Calculated properties

A Rh dopant on a Ti site (Rh$_{Ti}$) in rhombohedral TiBaO$_3$ (R3m) was studied in r²SCAN, where its distance between Rh and its nearest neighbor O in the -1 charge state equals 2.07 Å, its Δr(Rh) from the lattice site, q = -1 equals 0.12 Å, its distance between Rh and its nearest neighbor O in the -2 charge state equals 2.09 Å and its Δr(Rh) from the lattice site, q = -2 equals 0.11 Å.
A Rh dopant on a Hf site (Rh$_{Hf}$) in tetragonal HfO$_2$ was studied in DD-RSH-CAM (remark: this charge state isn't settled), where its distance between Rh and its nearest neighbor O in the -3 charge state equals 2.00 Å and its Δr(Rh) from the lattice site, q = -3 equals 1.18 Å.